Calculated properties

Crystal	System	Functional	net magnetization [μ_B/atom]
CsCl-type NiMn (110) surface	4.1 Å film	vdW-DF2	2.22
Cu3Al2	(001)-oriented film, about 10 Å thick ({103} on the underlying tetragonal axes), with Co for the outermost Al	LDA	0.18